compound  space group  theory  result
Zr-Pt-Cu-Al compound Zr3Pt2CuAl3  P-62m, No. 189  r2SCAN  states at the Fermi level per eV per atom of its element (Zr 4d) 0.93; states at the Fermi level per eV per atom of its element (Pt 5d) 0.20; states at the Fermi level per eV per atom of its element (Cu 3d) 0.084; states at the Fermi level per eV per atom of its element (Al 3p) 0.22
Ca-La-Ru compound CaLa4Ru2  P2_1/m, No. 11  r2SCAN  states at the Fermi level per eV per atom of its element (Ca 3d) 0.32; states at the Fermi level per eV per atom of its element (La 5d) 0.64; states at the Fermi level per eV per atom of its element (La 4f) 0.053; states at the Fermi level per eV per atom of its element (Ru 4d) 0.30
tantalum nickel boride Ta3Ni20B6  Fm-3m, No. 225  r2SCAN  states at the Fermi level per eV per atom of its element (Ta 5d) 0.54; states at the Fermi level per eV per atom of its element (Ni 3d) 0.66; states at the Fermi level per eV per atom of its element (B 2p) 0.29
La-Mg compound La5Mg3  Cmmm, No. 65  r2SCAN  states at the Fermi level per eV per atom of its element (La 5d) 1.53; states at the Fermi level per eV per atom of its element (La 4f) 0.14
manganese nickel germanide Mn3Ni4Ge4  Immm, No. 71  r2SCAN  states at the Fermi level per eV per atom of its element (Mn 3d) 0.48; states at the Fermi level per eV per atom of its element (Ni 3d) 0.46; states at the Fermi level per eV per atom of its element (Ge 4s) 0.043; states at the Fermi level per eV per atom of its element (Ge 4p) 0.28
strontium rhodium palladium antimonide Sr2RhPd4Sb3  P-4m2, No. 115  r2SCAN  states at the Fermi level per eV per atom of its element (Sr 4d) 0.36; states at the Fermi level per eV per atom of its element (Rh 4d) 2.01; states at the Fermi level per eV per atom of its element (Pd 4d) 0.45; states at the Fermi level per eV per atom of its element (Sb 5s) 0.048; states at the Fermi level per eV per atom of its element (Sb 5p) 0.62
skutterudite LaFe4As12  -  r2SCAN  states at the Fermi level per eV per atom of its element (La 5d) 0.081; states at the Fermi level per eV per atom of its element (La 4f) 0.10; states at the Fermi level per eV per atom of its element (Fe 3d) 1.23; states at the Fermi level per eV per atom of its element (As 4s) 0.008; states at the Fermi level per eV per atom of its element (As 4p) 0.13
Ba3Ge2Bi3  C2/m, No. 12  r²SCAN+rVV10  states at the Fermi level per eV per atom of its element (Ba 5d) 0.23; states at the Fermi level per eV per atom of its element (Ge 4s) 0.052; states at the Fermi level per eV per atom of its element (Ge 4p) 0.41; states at the Fermi level per eV per atom of its element (Bi 6s) 0.041; states at the Fermi level per eV per atom of its element (Bi 6p) 0.45
lanthanum bismuth sulfide La5BiS4  C2/m, No. 12  r²SCAN+rVV10  states at the Fermi level per eV per atom of its element (La 5d) 0.75; states at the Fermi level per eV per atom of its element (La 4f) 0.17; states at the Fermi level per eV per atom of its element (Bi 6s) 0.002; states at the Fermi level per eV per atom of its element (Bi 6p) 0.14; states at the Fermi level per eV per atom of its element (S 3p) 0.058
Sc-Cu-Sn compound Sc6CuSn2  P-62m, No. 189  r2SCAN  states at the Fermi level per eV per atom of its element (Sc 3d) 0.77; states at the Fermi level per eV per atom of its element (Cu 3d) 0.072; states at the Fermi level per eV per atom of its element (Sn 5s) 0.005; states at the Fermi level per eV per atom of its element (Sn 5p) 0.26
Y-Au-Zn compound YAu2Zn4  Cmmm, No. 65  r2SCAN  states at the Fermi level per eV per atom of its element (Y 4d) 0.72; states at the Fermi level per eV per atom of its element (Au 5d) 0.063; states at the Fermi level per eV per atom of its element (Zn 3d) 0.006
silver cobalt selenide AgCoSe2  C2/m, No. 12  r2SCAN  states at the Fermi level per eV per atom of its element (Ag 4d) 0.005; states at the Fermi level per eV per atom of its element (Co 3d) 0.042; states at the Fermi level per eV per atom of its element (Se 4p) 0.059
Fe-Ir-Pt compound Fe3IrPt2  P4/mmm, No. 123  r2SCAN  states at the Fermi level per eV per atom of its element (Fe 3d) 0.58; states at the Fermi level per eV per atom of its element (Ir 5d) 0.43; states at the Fermi level per eV per atom of its element (Pt 5d) 0.25
Mn-Rh-Zn compound Mn2Rh3Zn  Cmmm, No. 65  r2SCAN  states at the Fermi level per eV per atom of its element (Mn 3d) 0.38; states at the Fermi level per eV per atom of its element (Rh 4d) 0.79; states at the Fermi level per eV per atom of its element (Zn 3d) 0.018
europium gadolinium selenide EuGdSe2  R-3m, No. 166  r²SCAN+rVV10  states at the Fermi level per eV per atom of its element (Eu 5d) 0.44; states at the Fermi level per eV per atom of its element (Eu 4f) 0.16; states at the Fermi level per eV per atom of its element (Gd 5d) 0.70; states at the Fermi level per eV per atom of its element (Gd 4f) 0.19; states at the Fermi level per eV per atom of its element (Se 4p) 0.058
yttrium iron zinc carbide Y2FeZnC  P4/mmm, No. 123  r2SCAN  states at the Fermi level per eV per atom of its element (Y 4d) 0.72; states at the Fermi level per eV per atom of its element (Fe 3d) 0.65; states at the Fermi level per eV per atom of its element (Zn 3d) 0.011; states at the Fermi level per eV per atom of its element (C 2p) 0.083
Nd-Cd-Ga compound NdCdGa  P-62m, No. 189  r2SCAN  states at the Fermi level per eV per atom of its element (Nd 5d) 0.25; states at the Fermi level per eV per atom of its element (Cd 4d) 0.003; states at the Fermi level per eV per atom of its element (Ga 4s) 0.002; states at the Fermi level per eV per atom of its element (Ga 4p) 0.094
La-Y-Au-Ga compound LaYAuGa  F-43m, No. 216  r2SCAN  states at the Fermi level per eV per atom of its element (La 5d) 0.60; states at the Fermi level per eV per atom of its element (La 4f) 0.094; states at the Fermi level per eV per atom of its element (Y 4d) 0.69; states at the Fermi level per eV per atom of its element (Au 5d) 0.082; states at the Fermi level per eV per atom of its element (Ga 4s) 0.023; states at the Fermi level per eV per atom of its element (Ga 4p) 0.29
La-In-Sn compound LaIn6Sn  Cmmm, No. 65  r2SCAN  states at the Fermi level per eV per atom of its element (La 5d) 0.67; states at the Fermi level per eV per atom of its element (La 4f) 0.16; states at the Fermi level per eV per atom of its element (In 5s) 0.10; states at the Fermi level per eV per atom of its element (In 5p) 0.34; states at the Fermi level per eV per atom of its element (Sn 5s) 0.083; states at the Fermi level per eV per atom of its element (Sn 5p) 0.40
Y-Co-Ir-Ga compound Y2CoIrGa  Imm2, No. 44  r2SCAN  states at the Fermi level per eV per atom of its element (Y 4d) 0.48; states at the Fermi level per eV per atom of its element (Co 3d) 0.52; states at the Fermi level per eV per atom of its element (Ir 5d) 0.32; states at the Fermi level per eV per atom of its element (Ga 4s) 0.026; states at the Fermi level per eV per atom of its element (Ga 4p) 0.55
lanthanum iridium germanide LaIr2Ge  I4_1/amd, No. 141  r2SCAN  states at the Fermi level per eV per atom of its element (La 5d) 0.26; states at the Fermi level per eV per atom of its element (La 4f) 0.053; states at the Fermi level per eV per atom of its element (Ir 5d) 0.26; states at the Fermi level per eV per atom of its element (Ge 4s) 0.045; states at the Fermi level per eV per atom of its element (Ge 4p) 0.15
Nb-V-W compound Nb3VW4  P4/mmm, No. 123  r2SCAN  states at the Fermi level per eV per atom of its element (Nb 4d) 0.43; states at the Fermi level per eV per atom of its element (V 3d) 0.81; states at the Fermi level per eV per atom of its element (W 5d) 0.56
Y3AsP2  P-3m1  r2SCAN  states at the Fermi level per eV per atom of its element (Y 4d) 0.077; states at the Fermi level per eV per atom of its element (As 4s) 0.00; states at the Fermi level per eV per atom of its element (As 4p) 0.085; states at the Fermi level per eV per atom of its element (P 3p) 0.065
bismuth titanium sulfide BiTiS2  P2/c, No. 13  r2SCAN  states at the Fermi level per eV per atom of its element (Bi 6s) 0.029; states at the Fermi level per eV per atom of its element (Bi 6p) 0.55; states at the Fermi level per eV per atom of its element (Ti 3d) 1.31; states at the Fermi level per eV per atom of its element (S 3p) 0.11